CaMgNi₄ (space group F4̄3m) by r2SCAN meta-GGA → Ni 3d orbital occupancy per atom 9.0, normalized first moment of the occupied Ni 3d projected density of states about EF -1.78 eV